{"formula": "clean α-Al2O3(0001) slab", "case": "surface Al atom (bonded to 3 O, and to N of the adsorbate; 0.3 Å above the adsorbate-free surface's top heavy atom; one of 3 alike) beside intact adsorbed W(NtBu)2(NMe2)2, surface concentration Γ = 0.73 nm⁻²", "xc": "HSE06 ΔSCF on r2SCAN+rVV10 geometries", "remark": "its lab check passed, but had no case like this", "Al 2p3/2 BE shift from the substrate signal [eV]": -0.44}